GaF3(01-12) (5-fold-coordinated site), ligand transfer F* + Al(C2H5)3 → C2H5* + AlF(C2H5)2, which hands C2H5 to a top Ga atom (originally bonded to 5 F), 2.01 nm² cell by ωB97M-V//r2SCAN+rVV10 (remark: r2SCAN+rVV10 missed its lab check on barriers; a lower path may exist; a more strongly bound state lies off this path) -> overall barrier including desorption (largest rise from any state to a later one) 2.14 eV